With DFT (r2SCAN), we obtain for the (10-10) face of YInO<sub>3</sub> (P6<sub>3</sub>cm) (O-terminated, with YInO, O and YInO<sub>3</sub> beneath, from the bulk band edges) an E<sub>vac</sub> − E<sub>VBM</sub> of 5.60 eV.
Calculations on the (101) face of BaAl<sub>2</sub>O<sub>4</sub> (P2<sub>1</sub>2<sub>1</sub>2<sub>1</sub>) (O-terminated, with 2 Al beneath, from the bulk band edges) with DFT (r2SCAN) yield an E<sub>vac</sub> − E<sub>VBM</sub> of 6.90 eV.
With DFT (r2SCAN), we obtain for the (110) surface of La3YO6 (Ia-3) (ending in LaO2 over Y2O2, from the bulk band edges) an E<sub>vac</sub> − E<sub>VBM</sub> of 4.77 eV.
With DFT (r2SCAN), we obtain for the (01-12) face of Sr<sub>9</sub>Sn<sub>3</sub>O<sub>2</sub> (P-3m1) (terminated by half a plane of Sr, with Sr<sub>3</sub>Sn<sub>3</sub>O<sub>2</sub> beneath, from the bulk band edges) an E<sub>vac</sub> − E<sub>VBM</sub> of 1.96 eV.
Calculations on the (100) face of KAsOF<sub>4</sub> (P2<sub>1</sub>/c) (K-terminated, with F beneath, from the bulk band edges) with hybrid DFT (HSE06) yield an E<sub>vac</sub> − E<sub>VBM</sub> of 8.83 eV.
Calculations on the (111) face of Y<sub>2</sub>CoF<sub>8</sub> (C2/m) (terminated by 2 F, with F beneath, from the bulk band edges) with r2SCAN+U yield an E<sub>vac</sub> − E<sub>VBM</sub> of 6.97 eV.
With hybrid DFT (HSE06), we obtain for the (210) face of Ga<sub>4</sub>As<sub>3</sub>P (P-43m) (terminated by half a plane of As, with 2 Ga beneath, from the bulk band edges) an E<sub>vac</sub> − E<sub>VBM</sub> of 5.14 eV.
With hybrid DFT (HSE06), we obtain for the (01-12) surface of GaAl(BO3)2 (R-3) (ending in half a plane of O over half a plane of B2O2, half a plane of O and GaAl, from the bulk band edges) an E<sub>vac</sub> − E<sub>VBM</sub> of 9.70 eV.
With DFT (r2SCAN), we obtain for the (110) face of CuBSeS (I2<sub>1</sub>2<sub>1</sub>2<sub>1</sub>) (Se-terminated, with CuB beneath, from the bulk band edges) an E<sub>vac</sub> − E<sub>VBM</sub> of 5.12 eV.
Calculations on the (110) surface of Zn3BeS4 (P-43m) (ending in S over 2 Zn, from the bulk band edges) with hybrid DFT (HSE06) yield an E<sub>vac</sub> − E<sub>VBM</sub> of 6.77 eV.
Calculations on the (101) face of SrSc<sub>2</sub>Se<sub>4</sub> (Pnma) (Se-terminated, with ScSe, Se and Se beneath, from the bulk band edges) with hybrid DFT (HSE06) yield an E<sub>vac</sub> − E<sub>VBM</sub> of 6.31 eV.
Calculations on the (110) face of Ag<sub>2</sub>GaAlSe<sub>4</sub> (I-4) (Se-terminated, with AgGa beneath, from the bulk band edges) with hybrid DFT (HSE06) yield an E<sub>vac</sub> − E<sub>VBM</sub> of 6.17 eV.